{"formula": "N dangling bond (backed by three Ga) with added H near the interface of SiO2 on the polar faces of GaN", "case": "1.1 Å inside GaN from interface 2, SiO2/GaN on the (000-1) N face", "xc": "r2SCAN", "remark": "one site in one model; shallow levels aren't counted; a lower structure may be missing", "stable charge state q for E_F anywhere in the GaN band gap [e]": 0.00}
{"formula": "N dangling bond (backed by three Ga) with added H near the interface of Al2SiO5 on GaN(0001)", "case": "1.2 Å inside GaN from interface 2, Al2SiO5/GaN on the (000-1) N face", "xc": "HSE06", "remark": "one site in one model; shallow levels aren't counted; a lower structure may be missing", "stable charge state q for E_F anywhere in the GaN band gap [e]": 0.00}
{"formula": "N dangling bond (backed by three Ga) with S in place of the N near the interface of Al2O3 on GaN(0001)", "case": "1.3 Å inside GaN from interface 2, Al2O3/GaN on the (000-1) N face", "xc": "r2SCAN", "remark": "one site in one model; shallow levels aren't counted", "stable charge state q for E_F anywhere in the GaN band gap [e]": 0.00}